DFT results

## orthorhombic MgTe2O5 (Pbcn)
r2SCAN results
static εr: 14.6
measured: static permittivity 10.5 (ceramic, at 5.3 GHz)

## wolframite-type scandium tantalate
HSE06 results
static εr: 21.2

## triclinic TaLi8O6 (P-1)
r²SCAN, with HSE06's ε∞ results
static εr: 12.4

## rhombohedral ordered Mg0.5Hg0.5Te (R3m)
HSEsol results
static εr: 11.8

## Cu11V6O26 (P-1)
r²SCAN+U, with PBEsol+U's ε∞ results
static εr: 13.2

## β-silver aluminum oxide
HSE06 results
static εr: 8.8

## orthorhombic strontium scandate (SrSc2O4) (Cmcm)
PBE0 results
static εr: 20.2

## orthorhombic Hf2ZnO5 (Cmcm)
HSE06 results
static εr: 21.3

## orthorhombic PtCuLa4Ba2O10 (Cmmm)
r²SCAN+U, with HSE06's ε∞ results
static εr: 27.8

## cubic ordered In0.75Al0.25Sb (P-43m)
HSEsol results
static εr: 14.1

## monoclinic samarium orthoantimonate (SmSbO4) (P21/c)
r²SCANh results
static εr: 14.2

## wollastonite (calcium metasilicate) (P-1)
r²SCANh results
static εr: 6.8
measured: static permittivity 6 (wollastonite, at 10 kHz)

## cubic Sc3YO6 (Ia-3)
r²SCANh results
static εr: 16.1

## Ca2FeAlO5 (Ima2)
r²SCAN+U, with HSE06's ε∞ results
static εr: 16.1

## orthorhombic silver sulphide (Ag2S) (Cmcm)
HSEsol results
static εr: 9.6
measured: Ag2S (P21/c): static permittivity 10 (300 K)

## tetragonal dysprosium niobate (DyNbO4) (I41/amd)
r2SCAN results
static εr: 12.4
measured: DyNbO4 (C2/c): static permittivity 17.8 (ceramic, microwave frequency (GHz))

## orthorhombic SnCs2P2 (Ibam)
HSEsol results
static εr: 10.8

## monoclinic Sr2Ge3O8 (C2/m)
r²SCANh results
static εr: 11.0

## Ruddlesden–Popper Sn2Sr3O7 (Cmc21)
r²SCANh results
static εr: 15.5

## orthorhombic NbAgCs2S4 (Fddd)
HSEsol results
static εr: 7.1

## tetragonal Lu2Ba3O5Te (P4/mmm)
r2SCAN results
static εr: 48.1

## triclinic Fe9O10 (P-1)
r²SCAN+U, with HSE06's ε∞ results
static εr: 17.4

## rhombohedral sodium hexahydroxogermanate (Na2Ge(OH)6) (R-3)
r²SCAN+rVV10 results
static εr: 6.0

## double perovskite TaInCa2O6
r2SCAN results
static εr: 23.5
measured: static permittivity 24 (ceramic, at microwave frequency)